Calculated properties

LAK on r2SCAN geometries gives an O atom (bonded to 2 In and 1 Zn; 3.21 Å from the defect) at interstitial H (charge -1; as H on metal; nearest metals Ga at 1.6 Å, Zn at 3.1 Å, Zn at 3.2 Å, Ga at 3.2 Å and Zn at 3.3 Å) in low-density amorphous InGaZnO<sub>4</sub> (5.24 g/cm³) (remark: such values missed their lab check; a learned potential made the glass; usually not the lowest form at this charge) a ¹⁷O NMR quadrupolar coupling parameter C_Q of 4.67 MHz.